## Hg1 Mg1 Te2 (R3m, No. 160), neutral mercury monovacancy (V$_\text{Hg}$), Hg-rich
r2SCAN results
E$_{form}$: 1.93 eV

## InS (Pnnm)
G0W0@r2SCAN results
calculated difference between the direct and fundamental G0W0 band gaps without excitonic effects: 0.31 eV

## Ga2 Pd1 Tm1 (Cmcm, No. 63)
r2SCAN results
modulus of rigidity: 57 GPa
E-modulus: 147 GPa

## Ir2 Ru1 Si2 (P$\bar{6}$m2, No. 187), (11$\bar{2}$3) slab, different surface termination
r2SCAN results
remark: perhaps lowered by a distortion
surface energy per unit area: 1.25 J m-2

## Ba2 Hf1 O4 (Pbam, No. 55)
r2SCAN results
bulk elastic modulus: 107 GPa

## Sr4Ti3O10 (I4/mmm), interstitial Al
the study of a defect (r2SCAN, against HSE06's band edges) results
E$_{form}$ (mid-gap Fermi level, growth conditions favoring the defect): -2.34 eV
interstitial E$_f$ at E$_F$ = E$_g$/2 (elemental chemical potential): -2.89 eV

## zinc silicate-IV, rhodium incorporated on the silicon sublattice (Rh$_\text{Si}$)
the study of a defect (r2SCAN, against HSE06's band edges) results
E$_{form}$ (mid-gap Fermi level, growth conditions favoring the defect): 3.22 eV

## Al2 B2 Cr3 (Cmmm, No. 65), spin-paired calculation
r2SCAN results
volume: 10.4 Å3/atom